Simulation summary

BN, recoiling B atom, hexagonal BN structure, atom with 3 N neighbours, 192 atoms at 0 K, lattice from r2SCAN+rVV10, recoil direction [-0.54 -0.46 1 0.4] (43° from a bond), passing 0.8 Å from the B atom 5.0 Å along the path, one run with a 32.6 eV recoil
functional: r2SCAN molecular dynamics
remark: there may be one vacancy fewer
number of surviving B vacancies: 1
number of surviving N vacancies: 1